At the PBE0-D3(BJ)/SMD//B3LYP-D4 level, the aqueous cleavage of the Ge-O bond of Ge(OH)F2-OSiH3 (a cluster model of SiGe's oxide) by acid hydrolysis with H3O⁺ (3 further explicit waters, etchant at 1 mol/L, associative path) (remark: this method missed its lab check; probably too high, as the hydronium must stay beside the bond) shows a ΔG(INT3, adduct) vs. separated reactants at 25 °C of 34.1 kJ mol⁻¹, a G(TS4) − G(separated reactants) for Ge-O cleavage at 25 °C of 48.7 kJ mol⁻¹ and a Gibbs free energy change from the separated reactants to the product complex at 25 °C of 36.5 kJ mol⁻¹. At the r2SCAN-D4/SMD//B3LYP-D4 level, Si-O bond breaking by HF(aq) in SiO2 modeled as a Si(OH)3-OSi(OH)3 cluster (etchant 1 mol dm⁻³, 1 additional explicit solvent water, associative mechanism) (remark: this method missed its lab check) shows a ΔG(INT3, adduct) vs. separated reactants at 25 °C of 31.1 kJ mol⁻¹ and a Gibbs free energy change from the separated reactants to the product complex at 25 °C of 0.5 kJ mol⁻¹. According to LC-ωPBE-D3(BJ)/SMD//B3LYP-D4, the H3PO4-aided aqueous reaction of water with the SiCN model cluster SiF3-NHSi(CH3)3 that breaks the Si–N bond (3 additional explicit H₂O, etchant at 1 mol L⁻¹, associative reaction path) (remark: this method missed its lab check) has a ΔG(INT3, adduct) vs. separated reactants at 25 °C of -48.6 kJ mol⁻¹, a Gibbs energy of the fourth transition state relative to the separated reactants, Si-O breaks and 2 H transfers, 25 °C of 12.6 kJ mol⁻¹, a Gibbs free energy change from the separated reactants to the fourth intermediate (an adduct) at 25 °C of -10.2 kJ mol⁻¹, a Gibbs energy at 25 °C of the fifth transition state, in which the silicon–nitrogen bond breaks, measured from the separate reactants of 16.8 kJ mol⁻¹ and a Gibbs free energy change from the separated reactants to the product complex at 25 °C of -55.9 kJ mol⁻¹. At the r2SCAN-D4/SMD//B3LYP-D4 level, the aqueous cleavage of the Ge-O bond of Ge(OH)3-OSiH3 (a cluster model of SiGe's oxide) by oxalic acid (3 further explicit waters, etchant at 1 mol/L, associative path) (remark: this method missed its lab check) shows a ΔG(INT3, adduct) vs. separated reactants at 25 °C of -8.7 kJ mol⁻¹, a Gibbs free energy change from the separated reactants to the fourth intermediate (an adduct) at 25 °C of -4.1 kJ mol⁻¹, a Gibbs energy of the hydrogen-transfer transition state TS5 referenced to infinitely separated reactants at 25 °C of 9.9 kJ mol⁻¹, a free energy of intermediate 5 (adduct) at 25 °C with respect to the separated reactants of 12.3 kJ mol⁻¹, a free-energy change for forming the sixth intermediate (adduct) from the separated reactants at 25 °C of 25.0 kJ mol⁻¹ and a free energy of the seventh TS referenced to infinitely separated reactants (Ge–O breaks) at 25 °C of 27.4 kJ mol⁻¹. At the LC-ωPBE-D3(BJ)/SMD//B3LYP-D4 level, the aqueous cleavage of the Si-N bond of SiF3-N(SiH3)2 (a cluster model of silicon nitride) by HF2⁻ (2 further explicit waters, etchant at 1 mol/L, associative path) (remark: this method missed its lab check) shows a ΔG(INT3, adduct) vs. separated reactants at 25 °C of -61.5 kJ mol⁻¹, a G(TS4) − G(separated reactants) for Si-N cleavage at 25 °C of -44.8 kJ mol⁻¹ and a Gibbs free energy change from the separated reactants to the product complex at 25 °C of -66.0 kJ mol⁻¹.